Crystal; Symmetry; Theory; Remark; Result
Hf3SiO8; I-42m; r²SCAN; -; ⟨ħω_LO⟩ 69 meV
BaCu2GeS4; P3_121; r²SCAN; signs depend on the cell's orientation; nonlinear optical coefficient d11 -2.17 pm/V